| formula | case | method | remark | result |
|---|---|---|---|---|
| bare Ru(0001) | reaction RuO4 → RuO3* + O* at a full inhibitor layer of acetic acid (bound by AcOH → C2H3O2* + ½ H2; 7.6 per nm²), less one molecule per cell,, 1.57 nm² cell | rev-vdW-DF2//r²SCAN+rVV10 | not checked against measurements | transition-state energy (relative to the separated reactants) -2.83 eV; shift of the transition-state energy by the inhibitor (inhibited less uninhibited surface, each at its best site) 1.71 eV; reaction energy (from the separated reactants to the adsorbed products) -3.19 eV |
| a-Sc2O3 | reaction Sc-O + H2O → Sc-OH + H-O of one molecule with one Sc-O bond, minimum encountered when sampling such bonds | r²SCAN+rVV10 | barely checked against measurements; a learned potential made the glass; probably about 0.2 eV too low, to judge by coupled cluster on molecules; the search is unsure in glasses with a metal; the molecule may have easier ways to react; the attacked bond doesn't fully break | transition-state energy (relative to the free gas and the empty glass) -0.17 eV |
| porous OSG low-k dielectric (SiCOH) with Si:CH3 = 3:2 (represented by Si27C18O45H54) | reaction Si-O + NH3 → Si-NH2 + H-O of one molecule with one Si-O bond, at a typical Si–O–Si linkage of 137°, breaking bond 1.63 Å, target Si bonded to 4 O, leaving O to 2 Si | PBE0-D3(BJ) on r²SCAN+rVV10 geometries | barely checked against measurements; the glass is a bond-switching model; probably about 0.2 eV too low, to judge by coupled cluster on molecules | transition-state energy (relative to the free gas and the empty glass) 1.63 eV; activation barrier (from the molecule's lowest state beside the bond) 1.41 eV |
| methylated amorphous SiO2 (a model of SiOCH), with 2.8 Si-CH3 and 1.4 OH per nm² | reaction C-H* + RuO4 → C-(RuO4·H)* at a full inhibitor layer of butyltrihydroxysilane (bound by Si(nBu)(OH)3 → SiC4H11O3* + H*; 2.8 per nm²), 1.45 nm² cell | r²SCAN+rVV10 | not checked against measurements; an unconfirmed saddle; one patch of a glass that a learned potential made; the slab may have a lower form | transition-state energy (relative to the separated reactants) 1.03 eV; activation barrier (from the adsorbed state) 1.55 eV; shift of the transition-state energy by the inhibitor (inhibited less uninhibited surface, each at its best site) 0.25 eV |